We ran DFT-LDA on a (11-20)-oriented film of AlGaInAs3 (film thickness ~8 Å, plane indexed on the ordered lattice) and found that its ionization potential is 5.28 eV.
We ran DFT (PBE) on rhombohedral germanium(II) telluride(11-20) surface (slab thickness = 6.2 Å) and found that its ionization potential is 4.69 eV.
We ran DFT (PBEsol) on LiNaSe(110) surface (F-43m, no. 216) (slab thickness = 9.2 Å) (remark: doubtful: the cells may differ in a second way, such as a distortion that only some of them made, so their differences needn't come from the stated change) and found that its ionization potential is 4.44 eV.
When InScYN3(010) surface (Imm2, no. 44) (slab thickness = 7.1 Å) is calculated with DFT (PBE), the ionization potential is 3.88 eV.
When a neutral vacancy on the Te sublattice in a sheet of ordered AlTe0.5Se0.5 (supercell of 36 atoms) is calculated with HSE06@PBE (remark: doubtful), the ionization potential is 5.59 eV.
We ran AM05 on the (11-20) face of strontium nitride fluoride (Sr2NF) (R-3m, no. 166) (slab thickness = 3.8 Å) (remark: doubtful: the pseudopotential, basis or grid may have caused an error) and found that its ionization potential is 1.16 eV.
When wurtzite cadmium(II) telluride(10-10) surface (P6_3mc, no. 186) (slab thickness = 4.0 Å) is calculated with DFT (PBE), the ionization potential is 5.38 eV. As measured, CdTe (F-43m) has an ionisation energy of 5.78 eV.
We ran DFT (r2SCAN) on SnSi2Ge3(11-20) surface (P3m1, no. 156) (hydrogen-terminated film, 8.1 Å thick) and found that its ionization potential is 4.68 eV.
We ran r2SCAN+rVV10 on AgLiNa3Cl3Br2(100) surface (Imm2, no. 44) (slab thickness = 7.9 Å) and found that its ionization potential is 5.77 eV.
We ran HSE06@PBE on a 2D form of γ-indium(II) selenide (R3m, no. 160) (3-layer slab) and found that its ionization potential is 5.86 eV.
When the (010) face of cadmium metavanadate (CdV2O6) (C2/m, no. 12) (slab thickness = 3.6 Å) is calculated with PBE+D2, the ionization potential is 7.26 eV.
We ran DFT-LDA on a 2D form of Ge2Bi3SbTe8 (Pm, no. 6) (thickness 1 layer) and found that its ionization potential is 5.31 eV.
When diamond cubic elemental tin(111) surface (hydrogen-terminated film, 7.5 Å thick) is calculated with DFT (PBE), the ionization potential is 4.62 eV.
When a sheet of WMoSe4 (C2/m) (1 layer) is calculated with optB88-vdW, the ionization potential is 5.34 eV.
When KCsS(110) surface (F-43m, no. 216) (slab thickness = 13.7 Å) is calculated with DFT (PBEsol), the ionization potential is 3.26 eV.
When Si2CN4(100) surface (Aea2, no. 41) (slab thickness = 13.8 Å) is calculated with HSE06@PBE, the ionization potential is 7.48 eV.
When a sheet of PtSSe (P21/m) (3 layers) is calculated with PBE+rVV10L, the ionization potential is 5.02 eV.
We ran DFT (PBE) on a 2D form of SnSb2Te4 (R-3m, no. 166) (2-layer slab) and found that its ionization potential is 4.76 eV.
When the (10-10) face of cesium dichloroiodate (CsICl2) (R-3m, no. 166) (slab thickness = 3.6 Å) is calculated with DFT (r2SCAN), the ionization potential is 6.86 eV.
When Cd4SSeTe2(010) surface (Cm, no. 8) (slab thickness = 4.4 Å) is calculated with DFT (PBE), the ionization potential is 5.59 eV.
When the (10-10) surface of Cs3RbBr2I2 (R-3m) (6.0 Å film) is calculated with DFT (PBE), the ionization potential is 4.70 eV.
When the (001) surface of HfTiO4 (P2/c) (10.1 Å film) is calculated with DFT (PBE), the ionization potential is 6.02 eV.
When rock-salt lead monoselenide(001) surface (slab thickness = 9.3 Å) is calculated with DFT (PBEsol), the ionization potential is 4.44 eV.
We ran DFT (PBE) on a 2D form of BiSbSe2Te (R3m, no. 160) (3-layer slab) and found that its ionization potential is 5.22 eV.
We ran PBE+D3 on ordered Mg0.6Zn0.4O(100) surface (C2/m, no. 12) (slab thickness = 8.7 Å) and found that its ionization potential is 4.24 eV.
We ran HSE06@PBE on the (010) surface of Ge3SSeTe (Cm) (10.0 Å film) and found that its ionization potential is 5.22 eV.
When the (010) surface of Te2GeO6 (P21/c) (6.9 Å film) is calculated with DFT (r2SCAN), the ionization potential is 6.89 eV.
We ran DFT (PBEsol) on KO3Br(11-20) surface (R3m, no. 160) (slab thickness = 9.1 Å) and found that its ionization potential is 6.45 eV.
When tetragonal scheelite bismuth orthovanadate(001) surface (slab thickness = 8.7 Å) is calculated with DFT (r2SCAN), the ionization potential is 7.47 eV.
When the (001) surface of Mg2ZnO3 (I4/mmm) (6.3 Å film) is calculated with DFT-LDA, the ionization potential is 4.70 eV.
We ran PBE+D3 on AlIn4PAs4(11-20) surface (R3m, no. 160) (slab thickness = 4.3 Å) and found that its ionization potential is 5.23 eV.
When AlGa2N3(11-20) surface (P3m1, no. 156) (slab thickness = 4.7 Å) is calculated with DFT-LDA, the ionization potential is 5.72 eV.